Relaxed structures from a DFT study of the gas-phase protolysis AlH(CH3)(NH2) + NH3 → AlH(NH2)2 + CH4

They can include metastable forms and fragments. Learned potentials proposed many of the starting structures.

A free molecule (1 Al, 1 C, 6 H and 1 N atoms, singlet), relaxed in ωB97X-D3(BJ):
9
pbc="F F F"
Al -0.404 -0.537 0.256
C 0.748 -0.156 -1.268
H 1.186 0.855 -1.232
H 1.58 -0.88 -1.326
H 0.192 -0.246 -2.217
H -1.155 -1.921 0.457
N -0.659 0.695 1.505
H -1.239 0.574 2.321
H -0.248 1.616 1.505

The reactants' complex (1 Al, 1 C, 9 H and 2 N atoms, singlet), relaxed in ωB97X-D3(BJ):
13
pbc="F F F"
Al 0.63 -0.118 -0.221
C 0.403 1.513 0.86
H 1.341 1.79 1.374
H -0.362 1.393 1.649
H 0.109 2.389 0.254
H 1.543 -0.099 -1.546
N 0.606 -1.695 0.673
H 1.129 -2.504 0.372
H 0.454 -1.758 1.669
N -1.222 -0.201 -1.155
H -1.961 -0.215 -0.457
H -1.393 0.573 -1.792
H -1.277 -1.069 -1.68
